Computed values

[r²SCAN] Zr3ZnN [No. 63]: Fermi-level DOS projected onto Zr 4d orbitals (per eV per Zr atom) = 0.91, Fermi-level DOS projected onto Zn 3d orbitals (per eV per Zn atom) = 0.028, Fermi-level DOS projected onto N 2p orbitals (per eV per N atom) = 0.048
[r²SCAN] Y8As3S4 [No. 12]: Fermi-level DOS projected onto Y 4d orbitals (per eV per Y atom) = 0.58, Fermi-level DOS projected onto As 4s orbitals (per eV per As atom) = 0.003, Fermi-level DOS projected onto As 4p orbitals (per eV per As atom) = 0.086, Fermi-level DOS projected onto S 3p orbitals (per eV per S atom) = 0.051
[r²SCAN] Y6GeS5 [No. 12]: Fermi-level DOS projected onto Y 4d orbitals (per eV per Y atom) = 0.58, Fermi-level DOS projected onto Ge 4s orbitals (per eV per Ge atom) = 0.003, Fermi-level DOS projected onto Ge 4p orbitals (per eV per Ge atom) = 0.14, Fermi-level DOS projected onto S 3p orbitals (per eV per S atom) = 0.065
[r²SCAN] Mg3Au4Zn2 [No. 12]: Fermi-level DOS projected onto Au 5d orbitals (per eV per Au atom) = 0.053, Fermi-level DOS projected onto Zn 3d orbitals (per eV per Zn atom) = 0.004
[r²SCAN] Ti5Mn4 [No. 164]: Fermi-level DOS projected onto Ti 3d orbitals (per eV per Ti atom) = 0.67, Fermi-level DOS projected onto Mn 3d orbitals (per eV per Mn atom) = 0.71
[r2SCAN+rVV10] CsScCl3 [P63/mmc]: Fermi-level DOS projected onto Sc 3d orbitals (per eV per Sc atom) = 1.37, Fermi-level DOS projected onto Cl 3p orbitals (per eV per Cl atom) = 0.047
[r²SCAN] Ta4AlSiC2 [P-6m2]: Fermi-level DOS projected onto Ta 5d orbitals (per eV per Ta atom) = 0.43, Fermi-level DOS projected onto Al 3p orbitals (per eV per Al atom) = 0.063, Fermi-level DOS projected onto Si 3p orbitals (per eV per Si atom) = 0.30, Fermi-level DOS projected onto C 2p orbitals (per eV per C atom) = 0.056
[r²SCAN] Ti5W [No. 189]: Fermi-level DOS projected onto Ti 3d orbitals (per eV per Ti atom) = 1.30, Fermi-level DOS projected onto W 5d orbitals (per eV per W atom) = 0.92
[r²SCAN] IrAu3Zn4 [No. 123]: Fermi-level DOS projected onto Ir 5d orbitals (per eV per Ir atom) = 0.36, Fermi-level DOS projected onto Au 5d orbitals (per eV per Au atom) = 0.055, Fermi-level DOS projected onto Zn 3d orbitals (per eV per Zn atom) = 0.008
[r²SCAN] V12MnSi3 [No. 47]: Fermi-level DOS projected onto V 3d orbitals (per eV per V atom) = 0.96, Fermi-level DOS projected onto Mn 3d orbitals (per eV per Mn atom) = 0.49, Fermi-level DOS projected onto Si 3p orbitals (per eV per Si atom) = 0.12
[r2SCAN+rVV10] Cr3Se4 [No. 164]: Fermi-level DOS projected onto Cr 3d orbitals (per eV per Cr atom) = 0.43, Fermi-level DOS projected onto Se 4p orbitals (per eV per Se atom) = 0.16
[r²SCAN] DyOs2 [No. 194]: Fermi-level DOS projected onto Dy 5d orbitals (per eV per Dy atom) = 0.41, Fermi-level DOS projected onto Os 5d orbitals (per eV per Os atom) = 1.18
[r²SCAN] Hf2CoIr2CuGa2 [P-4m2]: Fermi-level DOS projected onto Hf 5d orbitals (per eV per Hf atom) = 0.52, Fermi-level DOS projected onto Co 3d orbitals (per eV per Co atom) = 0.35, Fermi-level DOS projected onto Ir 5d orbitals (per eV per Ir atom) = 0.35, Fermi-level DOS projected onto Cu 3d orbitals (per eV per Cu atom) = 0.19, Fermi-level DOS projected onto Ga 4s orbitals (per eV per Ga atom) = 0.032, Fermi-level DOS projected onto Ga 4p orbitals (per eV per Ga atom) = 0.30
[r2SCAN+rVV10] Y4AlSe3 [No. 65]: Fermi-level DOS projected onto Y 4d orbitals (per eV per Y atom) = 0.56, Fermi-level DOS projected onto Al 3p orbitals (per eV per Al atom) = 0.34, Fermi-level DOS projected onto Se 4p orbitals (per eV per Se atom) = 0.068
[r²SCAN] Cr3CoPd12 [No. 123]: Fermi-level DOS projected onto Cr 3d orbitals (per eV per Cr atom) = 1.52, Fermi-level DOS projected onto Co 3d orbitals (per eV per Co atom) = 1.64, Fermi-level DOS projected onto Pd 4d orbitals (per eV per Pd atom) = 1.15
[r²SCAN] Rb2KZnF6 [No. 87]: Fermi-level DOS projected onto Zn 3d orbitals (per eV per Zn atom) = 1.86, Fermi-level DOS projected onto F 2p orbitals (per eV per F atom) = 0.87